DFT results

According to r²SCAN, RhIrCu (P4/nmm, tetragonal) has an average volume of rhodium atoms by Bader partitioning of 14.0 Å³, an average volume of iridium atoms by Bader partitioning of 14.3 Å³ and an average volume of copper atoms by Bader partitioning of 11.2 Å³.